With rev-vdW-DF2//r2SCAN+rVV10, we obtain for Co(CO)3(NO) adsorbed on a full inhibitor layer of (dimethylamino)trimethylsilane (bound by SiMe3(NMe2) + H* → SiC3H9* + C2H7N; 2.8 per nm²), less one molecule per cell, on amorphous SiO2 with 4.1×10¹⁴ OH/cm² (simulation cell cross-section 1.45 nm²) (remark: not checked against measurements; one patch of a glass that a learned potential made; the slab has a lower form) a molecular adsorption energy (negative if bound) of -0.45 eV.
With optB88-vdW//r2SCAN+rVV10, we obtain for tetraisopropoxohafnium adsorbed on a full inhibitor layer of (dimethylamino)trimethylsilane (bound by SiMe3(NMe2) + H* → SiC3H9* + C2H7N; 2.5 per nm²), less one molecule per cell, on amorphous HfO2 with 6.7 OH per nm² (1.19 nm² cell) (remark: not checked against measurements; one patch of a glass that a learned potential made) a molecular adsorption energy (negative if bound) of -1.59 eV.
Calculations on Mo(CO)6 adsorbed on a full inhibitor layer of 3-hexyne (bound by hexyne → C6H9* + ½ H2; 2.8 per nm²) on clean TiN(100) (simulation cell cross-section 1.78 nm²) with r2SCAN+rVV10 (remark: not checked against measurements; its electronic state is in doubt) yield a molecular adsorption energy (negative if bound) of -0.54 eV.
Calculations on bis(diethylamino)silane adsorbed on a full inhibitor layer of butanethiol (bound by BuSH → C4H9S* + ½ H2; 6.1 per nm²), less one molecule per cell, on clean Cu(111) surface (simulation cell cross-section 1.48 nm²) with optB88-vdW//r2SCAN+rVV10 (remark: not checked against measurements) yield a molecular adsorption energy (negative if bound) of -0.95 eV.
Calculations on MoOF4 adsorbed on a full inhibitor layer of butanethiol (bound by BuSH → C4H9S* + ½ H2; 6.1 per nm²) on bare W(110) (1.48 nm² cell) with rev-vdW-DF2//r2SCAN+rVV10 (remark: not checked against measurements; the adsorbed precursor is ionized, so this holds only at about one per cell) yield a molecular adsorption energy (negative if bound) of -1.05 eV.
Calculations on tricarbonyl(trimethylenemethane)ruthenium adsorbed on a full inhibitor layer of FC6H4NH2 (bound by FC6H4NH2 → C6H5NF* + ½ H2; 2.5 per nm²), less one molecule per cell, on clean Ru(0001) surface (simulation cell cross-section 1.57 nm²) with rev-vdW-DF2//r2SCAN+rVV10 (remark: not checked against measurements; it binds more strongly between the inhibitors) yield a molecular adsorption energy (negative if bound) of -0.21 eV.
With rev-vdW-DF2//r2SCAN+rVV10, we obtain for MoO2Cl2 adsorbed on a full inhibitor layer of benzoic acid (bound by PhCOOH → C7H5O2* + ½ H2; 2.0 per nm²), less one molecule per cell, on clean Mo(110) surface (simulation cell cross-section 1.54 nm²) (remark: not checked against measurements) a molecular adsorption energy (negative if bound) of -5.09 eV.
Calculations on H2 adsorbed on Cu2O(100) with 5.6 bridging OH per nm² (a model of copper's native oxide), carrying the product of CoCp(CO)2 → C7H4CoO2* + H* (by C-H scission) (simulation cell cross-section 1.43 nm²) with r2SCAN+rVV10 (remark: not checked against measurements; the precursor's own reaction is doubtful) yield a molecular adsorption energy (negative if bound) of -0.10 eV.
With r2SCAN+rVV10, we obtain for H2 adsorbed on a-WO3:OH (4.1 nm⁻², W native-oxide model) after MoOF4 chemisorption, O-H* + MoOF4 → O-MoOF3* + HF (simulation cell cross-section 1.46 nm²) (remark: not checked against measurements; one patch of a glass that a learned potential made; the precursor's own reaction is doubtful) a molecular adsorption energy (negative if bound) of -0.12 eV.
With r2SCAN+rVV10, we obtain for H2 adsorbed on β-Si3N4(0001) with 6.0 OH and 6.0 NH per nm², carrying the product of O-H* + MoCp2H2 → O-MoH(C5H5)2* + H2 (simulation cell cross-section 1.50 nm²) (remark: not checked against measurements; the slab has a lower form) a molecular adsorption energy (negative if bound) of -0.07 eV.
Calculations on (cyclopentadienyl)trimethoxohafnium adsorbed on pristine C54-TiSi2(001) (simulation cell cross-section 1.57 nm²) with rev-vdW-DF2//r2SCAN+rVV10 (remark: not checked against measurements; the slab has a lower form) yield a molecular adsorption energy (negative if bound) of -3.27 eV.
Calculations on bis(ethylcyclopentadienyl)ruthenium adsorbed on Co(0001) with 1 ML of H in fcc hollow sites (simulation cell cross-section 0.84 nm²) with rev-vdW-DF2//r2SCAN+rVV10 (remark: not checked against measurements; crowded by its periodic images) yield a molecular adsorption energy (negative if bound) of -0.90 eV.
With r2SCAN+rVV10, we obtain for H2O adsorbed on a full inhibitor layer of butylphosphonic acid (bound by BuPO3H2 + OH* → PC4H10O3* + H2O; 5.4 per nm²) on amorphous Al2O3 with 7.2×10¹⁴ OH/cm² (simulation cell cross-section 1.11 nm²) (remark: this method missed its lab check on layers' densities and losses; one patch of a glass that a learned potential made; the reference surface relaxed to a lower form; the slab has a lower form) a molecular adsorption energy (negative if bound) of -0.44 eV.